First-principles data

According to ωB97M-V/C-PCM//B3LYP-D4, the cleavage of the Mo–O bond by aqueous HF2⁻ in the MoO2(OH)-OMoO2OH cluster model of MoO3 (with 3 extra explicit water molecules and 1 M etchant, route where the new group first attaches to the metal) (remark: this method missed its lab check; the change with temperature is unreliable; a lower path may exist; the metal has fewer neighbors than in many solids, so may react far more easily than its film; the metal may hold too few waters; ωB97M-V's barriers on metals are below measured ones; forms with a further bridge, which can be much lower, were left out) has a log10(k_Eyring/s⁻¹) per bond at 80 °C with 1 mol/L etchant of 5.9.
At the r²SCAN level, a Zn atom (bonded to 3 O at 1.84 to 1.96 Å) in amorphous multicomponent oxide with In, Ga and Zn cations in a mole ratio of 1:2:1 (pristine structure from quench run 8) (remark: such values missed their lab check; a learned potential made the glass) shows a ⁶⁷Zn quadrupolar coupling constant C_Q of 54.1 MHz and an electric-field-gradient (EFG) asymmetry η of 0.48.
According to r²SCAN, V_O near the m-HfO2(001)/a-SiO2 interface (6.0 Å into the amorphous SiO2 from interface 1, total charge 0, reaction: Si-Si + HCl → Si-Cl + H-Si) (remark: one path at one site in one model; not checked against measurements) has a transition-state energy, ETS, with the bare neutral site and HCl in the gas phase as the energy zero of 1.41 eV and a final-state energy on the reaction path, measured from the unreacted neutral site and isolated HCl of -0.50 eV.
According to PBEsol ΔSCF on r2SCAN+rVV10 geometries, a C atom (bonded to 3 H and C; 3.6 Å above the adsorbate-free surface's top heavy atom) of intact adsorbed AlEt3 on dried non-crystalline SiO2 with strained, surface-exposed Si and free OH at an areal density of 1.4 nm⁻² (θ = 0.69 nm⁻²) (remark: not checked against measurements; one small patch, and a learned potential made the glass; the surface is metastable, as it has a lower form; at best metastable, as a reacted form is lower) has an EB(C 1s) − EB(C 1s of C bonded to 3 H and C in gaseous AlEt3) of -0.84 eV.
According to ωB97X-D3(BJ), the product complex of the gas-phase ligand exchange NiCl2 + Al(C2H5)3 → Ni(C2H5)Cl + Al(C2H5)2Cl (triplet) has an Al-Cl internuclear distance for the bond formed in going from reactants to products of 2.29 angstrom and an Al–Cl Mayer BO (bond made in the reaction) of 0.61.
At the rev-vdW-DF2 level, SiH(CH3)3 adsorbed on Ir(111) precovered with 3.1 acac per nm² (1.61 nm² cell, acac: acetylacetonate) (remark: this method missed its lab check on clean surfaces; it may split as it lands; the layer has a lower arrangement that the search missed; the search may have missed a lower arrangement of the layer; the clean surface's cell may differ in width) shows a change in adsorbate binding energy from the clean surface (positive = weakened, negative = strengthened) of 0.10 eV.
According to r2SCAN-D4//ωB97X-D3(BJ), the gas-phase proton-transfer reaction Ru(OH)F4 + H2O → Ru(OH)2F3 + HF (remark: the same calculation in ωB97M-V missed its lab check on transition metals' reaction enthalpies) has an enthalpy of reaction at 298 K of -1.4 kJ mol⁻¹.
According to r²SCAN, an O atom (bonded to 1 In and 3 Zn at 1.87 to 2.24 Å) in amorphous multicomponent oxide with In, Ga and Zn cations in a mole ratio of 1:1:4 (pristine structure from quench run 5) (remark: such values missed their lab check; a learned potential made the glass; the sign means little, as η is near 1) has an electric quadrupole coupling constant C_Q of the O-17 nucleus of 1.97 MHz and an electric-field-gradient (EFG) asymmetry η of 0.96.
At the level of a collision-limit estimate on CCSD(T)//PBE0-D3(BJ), the gas-phase reaction Ta(NMe2) → Ta + NMe2 (remark: not checked against measurements; spin-orbit coupling is treated only roughly; the program warned about an electronic state) shows an upper bound on log10(k∞/s⁻¹) at 200 °C of -17.6, an upper bound on log10(k∞/s⁻¹) at 300 °C of -11.7 and an upper bound on log10(k∞/s⁻¹) at 400 °C of -7.6.
At the r2SCAN+rVV10 level, one Cr atom on free-standing pristine monolayer MoS2 in the 1H phase, under 2% biaxial tension (transition state for permeation through the layer) shows a magnitude of z relative to the sheet midplane of 0.68 angstrom, a Bader effective charge of Cr, positive for electron loss of 0.92 e, a Hirshfeld spin moment of Cr of 0.72 μB, a net magnetic moment (spin) of 0.0 μB, a shortest Cr–S distance d_min of 2.17 angstrom and a shortest Cr–Mo distance d_min of 2.21 angstrom.
According to LC-ωPBE-D3(BJ)/SMD//B3LYP-D4, the formation of Si(OH)4 and SnF3(OH) from H2O and SnF3(OSi(OH)3) in an aqueous medium (1 M undissociated species in pure water, implicit solvent only) (remark: checked against only a few measurements) has a free-energy change ΔG from reactants to products at 25 °C of -10.8 kJ mol⁻¹.
At the r²SCAN level, a single Mn impurity atom in fluorosilicate glass (FSG) (SiOF) with 7% F (total cell charge +1, mean over cells of the lowest-energy site) (remark: the glass is a bond-switching model) shows a Bader effective charge of Mn, positive for electron loss of 0.97 e and a net magnetic moment (spin) of 6 μB.
According to r²SCAN, centrosymmetric orthorhombic (Pbcn) HfO2 with La dopants on 6.25% and V dopants on 6.25% of the metal sites (fully relaxed, single Hf28La2V2O64 SQS) (remark: not checked against measurements) has an energy relative to the polar orthorhombic Pca2_1 phase of -5.6 meV per formula unit.
At the PBE0-D3(BJ)/SMD//B3LYP-D4 level, HF attack on a Ge(OH)3-OSiH3 cluster representing oxidized SiGe with Ge–O bond rupture in aqueous medium (no extra explicit waters, [etchant] = 1 mol/L, by an associative mechanism) (remark: this method missed its lab check; the change with temperature is unreliable) shows a log10(k_Eyring/s⁻¹) per bond at 80 °C with 1 mol/L etchant of 1.6.
According to r2SCAN-D4//ωB97X-D3(BJ), SiH2I2 + TiCl4 → SiHClI2 + TiHCl3 (gas-phase ligand exchange) (remark: not checked against measurements; part of the path wasn't followed, so the barrier may be higher) has an enthalpy barrier at 298 K for the singlet channel relative to the free reactants of 101.1 kJ mol⁻¹.
According to r2SCAN with half a core hole, a hydroxyl's O at interstitial H (charge +1) in amorphous indium zinc oxide with an atomic In:Zn ratio of 1:2 (remark: such values missed their lab check; a learned potential made the glass; some sites aren't minima in HSE06; some sites include a lasting rearrangement of the glass) has a defect-induced shift of the O K-edge XANES centroid for the same atom (mean of the 9 sites with 1 In + 2 Zn coordination) of 1.42 eV and a site-matched ΔEc of the O K edge relative to the pristine host, averaged over 6 sites bonded to 3 Zn of 1.52 eV.
According to r2SCAN+rVV10 with HSE06 band edges + a hydrogenic model with r2SCAN's band mass, Li on Sb's site in BiSbTe3 (space group P2/m) (an ordered alloy) (remark: an unsure finite-size correction; spin-orbit coupling matters here, and is left out; this method missed its lab check) has a (0/-) acceptor level above the valence band of 0.00 eV, a (0/-) acceptor level below the conduction band of 0.60 eV, a (-/2-) double acceptor level above the valence band of 0.00 eV and a (-/2-) double acceptor level below the conduction band of 0.60 eV.
According to PBEsol (partly with r2SCAN force constants) + T-matrix and Boltzmann transport, a Cu_i center in cassiterite (tin dioxide) (net charge +2, 1 unpaired e⁻, 1E20 defects/cc, temperature 300 K, relaxation-time approx., free-carrier scattering omitted) (remark: the same calculation in r2SCAN missed its lab check on dopants that give free carriers; the defect's scattering is probably a little low; leaves out scattering by the defect's spin or reorientation) has a phonon frequency f_50 at 50% of the accumulated κph of 2.6 THz and a phonon mean free path (MFP) at which cumulative κ reaches 50% of the total of 48 nm.
According to HSE06 ΔSCF on r2SCAN geometries, the nearest metal to an H on metal at interstitial H (charge -1) in amorphous In-Ga-Zn oxide (In:Ga:Zn = 1:1:2) (remark: not checked against measurements; a learned potential made the glass; without the cell's charged background, about 0.2 eV higher per unit of positive charge; some sites include a lasting rearrangement of the glass; most sites probably have a lower form) has a minimum Zn 2p core-level binding-energy shift over 22 Zn sites (relative to the Zn mean in the defect-free film) of -0.59 eV, a highest zinc 2p binding-energy shift among the 22 sites occupied by zinc, with that element's mean in the defect-free film taken as zero of 0.73 eV, an average Zn 2p binding energy of the 16 sites bonded to 3 O and 1 H minus the average for Zn in the defect-free film of -0.02 eV and an average Zn 2p binding energy of the 5 sites bonded to 4 O and 1 H minus the average for Zn in the defect-free film of -0.16 eV.
According to LAK on r2SCAN geometries, an O atom (bonded to 1 Ga and 3 Zn; 3.16 Å from the defect) at an O vacancy with one H 2.4 Å away (charge -1; as H on metal; the missing O was bonded to 1 Ga and 2 Zn; the metals nearest to the vacant site are Zn at 1.5 Å, Ga at 1.6 Å, Zn at 1.6 Å, Zn at 3.5 Å and Ga at 3.6 Å) in amorphous InGaZnO4 with a low mass density of 5.24 g cm⁻³ (remark: such values missed their lab check; a learned potential made the glass; metals trap two of the electrons, and in HSE06 such forms are almost never as stable as charge +1) has an electric quadrupole coupling constant C_Q of the O-17 nucleus of -1.89 MHz.
At the r2SCAN+rVV10 level, the reaction Al-O + HBr → Al-Br + H-O of one molecule with one Al-O bond in a-Al2SiO5 (at one 1.92 Å bond picked for a low transition state and for a low product, with the attacked Al bonded to 5 O, and the leaving O to 3 Al at angles of 124° and 127° to the bond, with the molecule beside it, before it reacts) (remark: a learned potential made the glass) shows a q_Bader(attacked Al) of 2.51 e, a net atomic charge of the leaving O from Bader analysis of -1.67 e, a Bader charge on the Br atom of the molecule of -0.35 e and a Bader charge on the transferred H atom of 0.31 e.
At the PBE0-D3(BJ) level, the gas-phase reaction HfEt(OMe)3 → HfH(OMe)3 + C2H4 (remark: not checked against measurements) shows a one-step entropy change on activation at 298 K and 1 bar of -16 J/(mol K).
At the LAK on r2SCAN geometries level, an O atom (bonded to 2 In and 2 Zn; 2.90 Å from the defect) at an O vacancy (charge 0; the missing O was bonded to 2 In and 1 Zn; nearest metals In at 1.5 Å, In at 1.9 Å, Zn at 2.1 Å, Zn at 3.6 Å and In at 3.6 Å) in amorphous indium zinc oxide with an atomic In:Zn ratio of 2:1 (remark: such values missed their lab check; a learned potential made the glass; includes a lasting rearrangement of the glass) shows an electric quadrupole coupling constant C_Q of the O-17 nucleus of 1.28 MHz.
At the r²SCAN level, the B_Si–N_Si pair in diamond cubic silicon (space group Fd-3m, cubic) (overall spin moment 0 μB when the defect charge is 0, 1 μB when it is -1) (remark: from an extrapolated curve; such barriers missed their lab check, and real ones can be far lower) shows a classical barrier for hole capture at charge state -1 (configuration-coordinate diagram) of 0.99 eV.
At the HSE06 on r2SCAN geometries level, an O atom (bonded to 1 In and 2 Zn; 3.69 Å from the defect) at an O vacancy with one H 3.2 Å away (charge -1; as H on metal; the missing O was bonded to 2 In, 1 Ga and 1 Zn; the metals nearest to the vacant site are Ga at 1.5 Å, In at 1.9 Å, In at 2.1 Å, Ga at 3.7 Å and In at 3.8 Å) in amorphous multicomponent oxide with In, Ga and Zn cations in a mole ratio of 4:1:1 (remark: such values missed their lab check; a learned potential made the glass; it may ionize in a larger cell; metals trap two of the electrons, and in HSE06 such forms are almost never as stable as charge +1; includes a lasting rearrangement of the glass) shows an electric quadrupole coupling constant C_Q of the O-17 nucleus of 4.92 MHz.
At the optB88-vdW//rev-vdW-DF2 level, the decomposition AlH(CH3)Cl* → AlHCl* + CH3* on θ-CuAl2(101) with Al/Cu termination (remark: this method puts whole depositions too far uphill) shows a reaction energy relative to isolated adsorbed species, without coadsorbate interactions of 0.19 eV.
At the RPBE//rev-vdW-DF2 level, Si3H8* ⟶ SiH3SiHSiH3* + H* on a 7.6 nm⁻² Si-precovered, Si-terminated IrSi(011) surface (b < a < c) (A = 1.57 nm²) (remark: not checked against measurements) shows a reaction energy relative to isolated adsorbed species, without coadsorbate interactions of -1.01 eV.
At the r2SCAN+rVV10 level, the reaction O-Sn(OMe)3* + H2O → O-Sn(OH)(OMe)2* + MeOH (co-reactant's ligand exchange; following O-H* + Sn(OMe)4 → O-Sn(OMe)3* + MeOH; the grafted Sn is bonded to two O and one OH of the surface) on hydroxylated β-Ga2O3(010), with 5.8 terminal OH and 5.8 bridging OH per nm² (1.37 nm² cell) shows a bond distance of the new Sn-O bond in the product state of 1.99 angstrom.
At the LAK ΔSCF on r2SCAN geometries level, a Ga atom (with a share of the trapped electrons; neighbours O at 1.86, 1.89 and 1.95 Å; nearest metal Zn at 2.71 Å; 1.67 Å from the defect) at an O vacancy (charge 0; the missing O was bonded to 2 In, 1 Ga and 1 Zn; nearest metals Zn at 1.5 Å, Ga at 1.7 Å, In at 2.2 Å, In at 2.7 Å and In at 3.2 Å) in amorphous multicomponent oxide with In, Ga and Zn cations in a mole ratio of 3:2:1 (remark: not checked against measurements; a learned potential made the glass) shows a XPS chemical shift ΔEb of the Ga 2p level relative to its mean in the defect-free film of -0.40 eV.
According to r²SCAN, a Ga atom (with a share of the trapped electrons; neighbours O at 1.87, 1.93 and 1.95 Å; nearest metal Ga at 2.49 Å; 1.63 Å from the defect) at an O vacancy (charge 0; the missing O was bonded to 2 Ga and 2 Zn; nearest metals Ga at 1.2 Å, Ga at 1.6 Å, Zn at 2.4 Å, Zn at 2.4 Å and Zn at 3.4 Å) in amorphous gallium zinc oxide with an atomic Ga:Zn ratio of 1:1 (remark: a learned potential made the glass) has an excess s-electron population in the atomic sphere over that of the same atom in the absence of the defect of 0.09.
At the LAK on r2SCAN geometries level, an O atom (bonded to 2 In and 2 Zn; 3.45 Å from the defect) at interstitial H (charge +1; as a hydroxyl; nearest metals Zn at 2.4 Å, Zn at 2.4 Å, In at 2.6 Å, Ga at 2.7 Å and In at 2.9 Å) in amorphous In-Ga-Zn oxide (In:Ga:Zn = 5:1:6) (remark: such values missed their lab check; a learned potential made the glass) shows an electric quadrupole coupling constant C_Q of the O-17 nucleus of 2.71 MHz.
According to DD-PBE0 on HSE06 geometries, the Li_Ga–Sn_Ga pair in hexagonal gallium nitride (charge 0, spin 1/2, about C1 symmetry, nucleus: Sn with 4 N at 2.00 to 2.08 Å, part of the defect, 4.67 Å from the atom with the most spin) (remark: the isotropic part lacks core polarization) has an isotropic component of the tin-119 hyperfine tensor of 10.6 MHz and an anisotropic ¹¹⁹Sn hyperfine coupling constant b (A∥ = a + 2b) of -0.89 MHz.